Simulation summary

## aluminum monotelluride (AlTe) (R3m, #160), under 8 GPa
LDA results
remark: doubtful: the gap is so narrow that the bands may be crossed or inverted
calculated energy band gap: 0.14 eV

## TaB3 (C2/m)
PET-OMat-S (machine-learned potential) results
volume: 9.8 A^3/atom

## silver aluminum sulfide (AgAlS₂) (P3m1, #156), -2.4% (112̄0) biaxial strain, out-of-plane dimension fixed
HSE06+BSE results
BSE refractive index at 589 nm: 2.975
lab value: unstrained AgAlS2 (chalcopyrite, I-42d): refractive index = 2.3

## Al₂C₄Mo₃Nb₃ (P3m1, #156)
MS1 results
calculated energy band gap: 0.00 eV

## ZrNb3C2N2 (P3m1), on the lattice of TaNb3C2N2
HSE12+SOC results
DOS near E_F (about ±0.2 eV): 0.404 states/eV per atom

## cesium lithium sulfate (CsLiSO₄) (F4̄3m, #216)
SevenNet-l3i5 (machine-learned potential) results
remark: without LO-TO splitting
highest-frequency Γ mode without LO–TO splitting: 1051 cm^-1

## Hg₄Mg₂SeTe₅ (Cm, #8)
HISS results
hole conductivity effective mass (directional harmonic mean): 0.179 m0

## MgPtScZn (F4̄3m, #216)
HISS results
remark: without LO-TO splitting
highest-frequency Γ mode without LO–TO splitting: 277 cm^-1

## AlCuPt₂ (Cmmm, #65)
PET-MAD-S 1.6 (machine-learned potential) results
volume: 13.8 A^3/atom

## BaS₄Tl₂ (Cccm, #66)
r2SCAN+D3(BJ) results
calculated min. direct gap: 1.849 eV

## Cd₂MgS₄Zn (P4̄2m, #111)
PET-OMAD-S (machine-learned potential) results
lowest zone-center optical phonon frequency (negative if imaginary): 53.27 cm^-1
mean κ_lat (T = 300 K): 10.48 W/mK
lattice contribution to the thermal conductivity normal to the c axis at 300 K: 10.96 W/mK
κ_L along the c axis at 300 K: 9.534 W/mK
average lattice thermal conductivity of the isotopically pure crystal at 300 K: 10.95 W/mK

## LuO₈Si₂Ta (I4̄, #82)
PBE0 results
calculated energy band gap: 5.83 eV

## GaIn₂P₃Y₆ (C2/m, #12)
r2SCAN+SOC results
DOS near E_F (about ±0.4 eV): 0.440 states/eV per atom

## LiTa₂ (P2₁/m, #11), under 20 GPa
r2SCAN results
DOS near E_F (about ±0.2 eV): 0.751 states/eV per atom

## PtRu₂Sc₃ (Cmmm, #65), cell parameters taken from Sc₃Ru₂Ni
HSE06 results
DOS near E_F (about ±0.2 eV): 0.350 states/eV per atom

## BBr₂KO₃Zn₂ (R32, #155)
MS1 results
hole conductivity effective mass (directional harmonic mean): 2.044 m0